formula & symmetry & system & functional & remark & workfunction [eV] \\
\hline
Heusler NbCo2Ga & - & (110)-oriented surface, d_slab = 8.3 Å & DFT-HSE06 & doubtful & 4.44 \\
Sc2TaNbGe2 & - & (001) film, about 15 Å thick & DFT-r2SCAN & - & 2.52 \\
orthorhombic nickel indium telluride Ni2InTe & Pbcm & (100)-oriented surface, d_slab = 7.9 Å & DFT (LDA) & - & 4.67 \\
hexagonal lanthanum hafnium germanide LaHfGe3 & P63/mmc & (11-20)-oriented surface, d_slab = 12.8 Å & SOGGA & - & 4.13 \\
VMo4 & R-3m & (0001) surface, 4.5 Å film & mBEEF & - & 3.68 \\
tetragonal Ti-Ru compound Ti5Ru3 & P4/mmm & (110)-oriented surface, d_slab = 8.6 Å & DFT-r2SCAN & - & 4.35 \\
tetragonal calcium zirconium phosphide CaZrP & P4/nmm & (100)-oriented surface, d_slab = 14.4 Å & DFT-HSE06 & - & 3.45 \\
tetragonal La-Y-Au compound LaY4Au5 & P4/mmm & (110)-oriented surface, d_slab = 7.5 Å & HISS & - & 3.23 \\